Computed values

compound	theory	result
Ir in place of one Pd atom in the top plane of the Pd(100) surface	rev-vdW-DF2	height of Ir above the clean surface's top atoms -0.21 Å; displacement of Ir from the lattice site 0.21 Å; distance from Ir to the nearest Pd 2.63 Å; Bader charge of Ir -0.02 e; largest displacement of a host atom 0.13 Å
Si-terminated NiSi2(111) surface with one Si atom at 4.6 Å depth replaced by Ir	rev-vdW-DF2	height of Ir above the clean surface's top atoms -4.62 Å; displacement of Ir from the lattice site 0.01 Å; distance from Ir to the nearest Ni 2.52 Å; distance from Ir to the nearest Si 2.53 Å; Bader charge of Ir -0.93 e; largest displacement of a host atom 0.31 Å